DFT results

Formula & Symmetry & System & Method & Remark & Result \\
\hline
monoclinic SnGeS2 & Pm, no. 6 & - & rev-vdW-DF2 & doubtful: the gap is so narrow that the bands may be crossed or inverted & calculated minimum direct band gap 0.692 eV \\
Y4Ge2Br3Cl & Cm & - & HSE06+D3(BJ) & - & calculated minimum direct band gap 0.513 eV \\
Cs2NaRhI4Br2 & C2/m & on the lattice of Rb2NaRhI4Br2 & DD-r²SCANH & - & calculated minimum direct band gap 3.408 eV \\
monoclinic Rb2CuAgZn2Se4 & C2/m, no. 12 & ε = -2.4% along [100], all other strain components zero & PBEsol & - & calculated minimum direct band gap 1.684 eV \\
monoclinic RbK2TlBr4 & P2/m, no. 10 & biaxial ε_∥ = +3.6%, (001) plane & PBEsol & - & calculated minimum direct band gap 3.623 eV \\
tetragonal LiCuAl2S4 & I-4, no. 82 & - & LDA & - & calculated minimum direct band gap 2.318 eV \\
tetragonal Sr4Ti3O10 & I4/mmm, no. 139 & biaxial ε_∥ = -1%, (001) plane & LC-ωPBE+SOC & - & calculated minimum direct band gap 8.876 eV \\
tetragonal Ba3PtO4 & I4/mmm, no. 139 & biaxial ε_∥ = -0.5%, (001) plane & HSE06 & - & calculated minimum direct band gap 2.987 eV; total energy per atom referenced to zero strain 0.901 meV per atom; direction-averaged in-plane stress σ_ip (positive for tension) -1.610 GPa \\
tetragonal Al2BAs3 & I-4m2, no. 119 & in the unit cell of Al2BP3 & B3LYP & - & calculated minimum direct band gap 2.237 eV \\
monoclinic B3PAsSb & Cm, no. 8 & ε = +1.6% along [100], all other strain components zero & HSE06 & - & calculated minimum direct band gap 1.639 eV \\
orthorhombic Li3ClI2 & Imm2, no. 44 & biaxial ε_∥ = -0.75%, (001) plane & HSE06 & - & calculated minimum direct band gap 5.247 eV \\
cubic SrSiO3 & Pm-3m, no. 221 & -1.6% axial strain in the [110] direction & PBEsol & - & calculated minimum direct band gap 3.665 eV \\